Within r2SCAN, the (311) surface of Ni4B3 [Pnma] (no spin) is found to have a work function of 5.02 eV.

Within r2SCAN, the (112) surface of tetragonal LuPa$_{3}$N$_{4}$ [P4/nmm] is found to have a work function of 2.42 eV.

The (10$\bar{1}$1) surface of hexagonal La$_{3}$Th$_{2}$Si$_{3}$C [P6$_{3}$/mcm] was studied in r2SCAN, where its work function equals 2.54 eV.

The (001) surface of monoclinic Fe$_{5}$Pd$_{3}$ [C2/m] was studied in r2SCAN, where its work function equals 4.37 eV.

The (001) surface of Zr3Te [I-4] was studied in r2SCAN, where its work function equals 3.23 eV.

The (10$\bar{1}$4) surface of L11 NiCu was studied in r2SCAN, where its work function equals 4.70 eV.

Within r2SCAN, the (110) surface of tetragonal Zr$_{6}$Pd$_{2}$Ag [I4/mmm] is found to have a work function of 3.75 eV.

The (10$\bar{1}$1) surface of rhombohedral Sr$_{3}$Pt$_{2}$ [R$\bar{3}$] was studied in r2SCAN+rVV10, where its work function equals 2.81 eV.

The (110) surface of Ti2IrPd2 [I4/mmm] was studied in r2SCAN, where its work function equals 4.34 eV.

The (107) surface of Zr6CuAu2 [I4/mmm] was studied in r2SCAN, where its work function equals 3.86 eV.

The (110) surface of PtGe3O8 [P-421m] was studied in r2SCAN, where its work function equals 7.35 eV.

Within r2SCAN, the (10$\bar{1}$0) surface of hexagonal Cu$_{3}$Sn [P6$_{3}$/mmc] is found to have a work function of 4.48 eV.